[r2SCAN+SOC] AsCuZn (P6_3mc), (11-20) surface, t_film = 4.1 Å: electron affinity (EA) = 5.6 eV
[r2SCAN+SOC] InMg2SnSr (I4mm), lanthanum on the strontium site (La_Sr), 1 out of 9: near-Fermi-level density of states (DOS, window half-width ≈ 0.4 eV) = 0.276 states/eV per atom
[HSE06] HfTiGe2O8 (Pm), F substituting for O (site 7 of 8), 1 in 32: unit-cell parameter a = 4.549 Å, unit cell dimension b = 2.997 Å, unit-cell parameter c = 9.162 Å, mean distance between the dopant and its 3 nearest neighbours = 2.165 Å, relative change in volume per atom = 0.741 %
[r2SCAN] GeO8TiZr2 (I-4), aluminum on the germanium site (Al_Ge), 1 out of 4: total spin magnetic moment of the cell = 1 Bohr magnetons, maximum site-projected spin moment = 0.096 Bohr magnetons
[PBEsol] CeFS (P4/nmm), (1 0 0) surface, t_film = 13.6 Å: average distance from each atom to its closest neighbor = 2.568 Å, separation of the film's two opposite outermost atomic planes = 13.65 Å, min. internuclear distance = 2.294 Å
[TM] Au2Ba6IrPt (R3): near-Fermi-level density of states (DOS, window half-width ≈ 0.4 eV) = 0.671 states/eV per atom
[SOGGA] Al8Hf3W (Cm), neutral hafnium vacancy defect (Vac_Hf) (next to 12 Al and 4 Hf), simulation box of 36 atoms: near-Fermi-level density of states (DOS, window half-width ≈ 0.4 eV) = 0.491 states/eV per atom
[PBEsol] Co3Ru (P-3m1), (10-10) surface, t_film = 11.1 Å: near-Fermi-level density of states (DOS, window half-width ≈ 0.2 eV) = 1.044 states/eV per atom, near-EF spin polarization = -36.55 %, maximum site-projected spin moment = 1.846 Bohr magnetons
[MACE-MPA-0+D3(BJ) (machine-learned potential)] BaBiHgRb (F-43m), (1 1 0) surface, t_film = 8.9 Å: E_surf = 0.4 J m-2
[PBEsol] InGa3Se4Te2 (Cm): bulk elastic modulus = 27 GPa
[PET-MAD-S 1.6 (machine-learned potential)] C5Hf6 (R-3m), neutral carbon vacancy defect (Vac_C) (5-fold site), in the carbon-rich limit, using a cell of 33 atoms: energy of formation = 1.2 eV
[HSEsol] Al8Fe4Lu (I4/mmm), neutral aluminum vacancy defect (Vac_Al) (14-fold site), simulation box of 26 atoms: near-Fermi-level density of states (DOS, window half-width ≈ 0.4 eV) = 0.335 states/eV per atom, near-EF spin polarization = -22.33 %, maximum site-projected spin moment = 2.659 Bohr magnetons
[MACE-MPA-0 (machine-learned potential)] InSc2Zr (I4/mmm): elastic stiffness constant C44 = 38.63 GPa, isotropic Poisson ratio (VRH) = 0.263, longitudinal wave speed cL in a polycrystal = 4.528 km s⁻¹, aggregate shear-wave velocity VS = 2.570 km s⁻¹, ΘD (elastic) = 300.2 K
[PET-OMat-S (machine-learned potential)] Ni3Sn (I4/mmm), bismuth on the tin site (Bi_Sn), 1 out of 8: substitutional energy = 1.4 eV
[PBEsol] TiRu2Si, (110) film, about 15 Å thick: unit-cell parameter a = 4.198 Å, unit cell dimension b = 5.937 Å, average distance from each atom to its closest neighbor = 2.535 Å, vertical distance between the top and bottom atoms = 12.72 Å
[r2SCAN] In8S3Se3Te2, free-standing 2D crystal: unit-cell parameter a = 4.060 Å, unit cell dimension b = 14.01 Å, vertical distance between the top and bottom atoms = 5.695 Å